{"compound": "triclinic Er2Au5F21 (erbium gold fluoride)", "space_group": "P-1", "method": "HSE06 hybrid DFT", "remark": "4f levels left out", "theoretical VBM–CBM gap [eV]": 3.99}
{"compound": "orthorhombic intermetallic SrCoSn2", "space_group": "Cmcm", "method": "r2SCAN meta-GGA", "theoretical VBM–CBM gap [eV]": 0.00}
{"compound": "Ac3Cu2AlO9", "space_group": "P-3m1", "method": "r2SCAN meta-GGA", "theoretical VBM–CBM gap [eV]": 0.60}
{"compound": "trigonal RbTlW2O8 (rubidium thallium tungsten oxide)", "space_group": "P-3m1", "method": "HSE06 hybrid DFT", "theoretical VBM–CBM gap [eV]": 4.85}
{"compound": "tetragonal La2Co4Ge3Sb", "space_group": "P4mm", "method": "r2SCAN meta-GGA", "theoretical VBM–CBM gap [eV]": 0.00}
{"compound": "monoclinic intermetallic LaCuAg2", "space_group": "C2/c", "method": "r2SCAN meta-GGA", "theoretical VBM–CBM gap [eV]": 0.00}
{"compound": "Rb3OI", "space_group": "P63/mmc", "method": "HSE06 hybrid DFT", "theoretical VBM–CBM gap [eV]": 1.87}
{"compound": "orthorhombic EuBi2S4 (europium bismuth sulfide)", "space_group": "Pnma", "method": "HSE06 hybrid DFT", "theoretical VBM–CBM gap [eV]": 1.18}
{"compound": "orthorhombic HgScF5 (mercury scandium fluoride)", "space_group": "Immm", "method": "HSE06 hybrid DFT", "theoretical VBM–CBM gap [eV]": 4.89}
{"compound": "tetragonal Ni4S (nickel sulfide)", "space_group": "P-421c", "method": "r2SCAN meta-GGA", "theoretical VBM–CBM gap [eV]": 0.00}
{"compound": "tetragonal Li2CaGeSe4", "space_group": "I-42m", "method": "HSE06 hybrid DFT", "theoretical VBM–CBM gap [eV]": 2.11}
{"compound": "PtAg3", "space_group": "R-3m", "method": "r2SCAN meta-GGA", "theoretical VBM–CBM gap [eV]": 0.00}
{"compound": "orthorhombic CsCdHfF7 (cesium cadmium hafnium fluoride)", "space_group": "Cmcm", "method": "HSE06 hybrid DFT", "theoretical VBM–CBM gap [eV]": 7.39}
{"compound": "trigonal Cs2LaNpSe4 (cesium lanthanum neptunium selenide)", "space_group": "P-3m1", "method": "HSE06 hybrid DFT", "theoretical VBM–CBM gap [eV]": 1.32}
{"compound": "monoclinic C8H8F6N2O4S2", "space_group": "Cc", "method": "HSE06 hybrid DFT", "theoretical VBM–CBM gap [eV]": 5.80}
{"compound": "trigonal ZnGeTeO6", "space_group": "P312", "method": "HSE06 hybrid DFT", "theoretical VBM–CBM gap [eV]": 3.93}
{"compound": "RbLi2TeI", "space_group": "I4mm", "method": "HSE06 hybrid DFT", "theoretical VBM–CBM gap [eV]": 3.48}
{"compound": "Sr6Sb3P", "space_group": "P21/c", "method": "HSE06 hybrid DFT", "theoretical VBM–CBM gap [eV]": 1.41}
{"compound": "hexagonal Zr3NiPdAuAl3", "space_group": "P-6", "method": "r2SCAN meta-GGA", "theoretical VBM–CBM gap [eV]": 0.00}
{"compound": "orthorhombic SrCuTiSe3 (strontium copper titanium selenide)", "space_group": "Cmcm", "method": "HSE06 hybrid DFT", "theoretical VBM–CBM gap [eV]": 1.34}
{"compound": "orthorhombic BaSrCdAsP", "space_group": "Cmc21", "method": "HSE06 hybrid DFT", "theoretical VBM–CBM gap [eV]": 1.37}
{"compound": "orthorhombic intermetallic LaPdZn4", "space_group": "Pmma", "method": "r2SCAN meta-GGA", "theoretical VBM–CBM gap [eV]": 0.00}
{"compound": "Sc2Ni2Be", "space_group": "C2/c", "method": "r2SCAN meta-GGA", "theoretical VBM–CBM gap [eV]": 0.00}
{"compound": "cubic Fr2TlYbF6 (francium thallium ytterbium fluoride)", "space_group": "Fm-3m", "method": "HSE06 hybrid DFT", "theoretical VBM–CBM gap [eV]": 4.72}